DFT results

* Ta2WSe4Te2 (P3m1), point defect P_Te (site 1 of 2), 1 in 8: r²SCAN (remark: doubtful: it includes the strain energy of another functional's geometry) substitutional energy 0.20 eV
* MgCo6P4 (P-6m2), point defect Sb_P (9-fold site), 1 in 12: r²SCAN+SOC (remark: doubtful: it includes the strain energy of another functional's geometry) substitutional energy 3.28 eV
* Sr2Rh3Sn (R-3m), point defect Bi_Sn, 1 in 4: LDA substitutional energy 0.58 eV
* Hf2NbSb (P4/mmm), point defect Ti_Nb, 1 in 8: OFR2 substitutional energy 0.10 eV